First-principles data

At the DFT (r2SCAN) level, Cl_i in Co9Ge4B2 (I-42m, #121) shows a relaxation volume of one Cl interstitial of 22.2 Å^3 and a change in total cell magnetisation on addition of one chlorine atom of 2.94 μ_B. According to DFT (r2SCAN), Cl_i in FeSi-type CoSi has a relaxation volume of one Cl interstitial of 25.8 Å^3 and a change in total cell magnetisation on addition of one chlorine atom of 0.68 μ_B. According to DFT (r2SCAN), Cl_i in ordered TiGe1.5Si0.5 (C2221, #20) has a relaxation volume of one Cl interstitial of 28.6 Å^3 and a change in total cell magnetisation on addition of one chlorine atom of 0.00 μ_B. According to DFT (r2SCAN), interstitial Cl in Zr2GaC (P63/mmc) (remark: with one Ga atom pushed out of its site) has a relaxation volume of one Cl interstitial of 3.3 Å^3. According to DFT (r2SCAN), interstitial Cl in MnFe6Co5 (Cmmm) has a relaxation volume of one Cl interstitial of 20.4 Å^3 and a change in total cell magnetisation on addition of one chlorine atom of 0.09 μ_B. At the DFT (r2SCAN) level, interstitial Cl in Ni3B (Pnma) (remark: with one B atom pushed out of its site) shows a relaxation volume of one Cl interstitial of 17.5 Å^3. At the r2SCAN+rVV10 level, Cl_i in ordered Cd0.5Zn0.5Te (P-4m2, #115) shows a relaxation volume of one Cl interstitial of 25.0 Å^3 and a change in total cell magnetisation on addition of one chlorine atom of 1 μ_B. According to DFT (r2SCAN), Cl_i in Mo3Si4 (molybdenum silicide) (I4/mmm, #139) has a relaxation volume of one Cl interstitial of 22.8 Å^3 and a change in total cell magnetisation on addition of one chlorine atom of 0.00 μ_B. At the DFT (r2SCAN) level, Cl_i in Sc2ZrN3 (scandium zirconium nitride) (Immm, #71) (remark: with one N atom pushed out of its site) shows a relaxation volume of one Cl interstitial of 21.6 Å^3. According to DFT (r2SCAN), Cl_i in K2Cs2TeO5 (P42/mnm, #136) has a relaxation volume of one Cl interstitial of 31.3 Å^3 and a change in total cell magnetisation on addition of one chlorine atom of 0.96 μ_B. According to DFT (r2SCAN), Cl_i in ordered Ge0.1875Si0.8125 (P1, #1) has a relaxation volume of one Cl interstitial of 19.7 Å^3 and a change in total cell magnetisation on addition of one chlorine atom of 0.00 μ_B. According to DFT (r2SCAN), Cl_i in NiPdSi2 (nickel palladium silicide) (P21/m, #11) (remark: with one Si atom pushed out of its site) has a relaxation volume of one Cl interstitial of 26.5 Å^3.